Calculated properties

When the (100) surface of Mg2Zn3S4Se (space group Imm2) (7.8 Å film) is calculated with HISS, the calculated E_g (direct) is 3.971 eV.